Calculated properties

We ran TASK on an O vacancy near the interface of HfO2 on Si(001) (4.2 Å into the amorphous HfO2 from interface 2, the lower (001) face of Si against HfO2, at a site bonded to 3 Hf) (remark: one site in one model; one charge is only metastable; the defect moves or rebonds away from this site; not converged with the cell's size; a lower structure may be missing; the same calculation in HSE06 missed its lab check) and found that its transition level above valence band of Si (+2/+1) is 2.35 eV and its transition level above valence band of Si (+2/0) is 1.61 eV. We ran r²SCAN on an In atom (bonded to 6 O at 2.07 to 2.41 Å) in a-InGaO (In:Ga = 1:1) (pristine, quenched model 1) (remark: such values missed their lab check, which had only other elements; a learned potential made the glass; the sign means little, as η is near 1) and found that its quadrupole coupling C_Q of ¹¹⁵In is 201 MHz and its field-gradient asymmetry η is 0.94. We ran HSE on an interstitial carbon atom in ordered Sc0.125Al0.875N (Cm) (atomically ordered alloy, each species in equilibrium with its pure elemental phase) (remark: a lower state may be missing; not checked against measurements) and found that its formation energy with Fermi level in mid gap is 5.30 eV, its most stable charge with Fermi level in mid gap is 1 e, its formation energy with Fermi level at valence band top (charge +4) is -2.15 eV, its formation energy with Fermi level at valence band top (charge +3) is -1.07 eV, its formation energy with Fermi level at valence band top (charge +2) is 0.31 eV and its formation energy with Fermi level at valence band top (charge +1) is 2.61 eV. When the removal of one surface atom as SiI2(g) on Si(111), with one H on each top Si atom, after replacing 5.2 H per nm² by I (1.15 nm² cell) is calculated with HSE06//r2SCAN+rVV10 (remark: not checked against measurements; an upper bound), the removal energy (at the easiest site found, with any ligands taken from the surface) is 5.57 eV.